Calculated properties

the gas-phase reaction GeH3(vinyl) → GeH2 + C2H4; PBE0-D3(BJ) (remark: not checked against measurements); Δ‡H at 298 K (one step): 223.3 kJ/mol; single-step entropy of activation, ΔS‡, at 298 K and 1 bar: 5 J/(mol K)
gas-phase reaction InEt3 + NH3 → InEt2(NH2) + C2H6; PBE0-D3(BJ) (remark: not checked against measurements; the barrier from the reactants' complex may be much higher); ΔH‡ (298 K), one step, relative to separated reactants: 52.2 kJ/mol; entropy of the transition state relative to the separated reactants at 298 K and 1 bar, single step: -157 J/(mol K)